Calculated properties

## Si(001)-2x1 with a chemisorbed H layer, band of the symmetric B-H stretch of BH2 bonded to two Ge (one mode per cell) at the reacting site after the step BH3(g) + H* → BH2* + H2(g) (at a surface Ge atom next to Ge), slab model with a cell area of 2.4 nm²
DFT (PBEsol) results
remark: the product may have lower forms
harm. freq.: 2445 cm^-1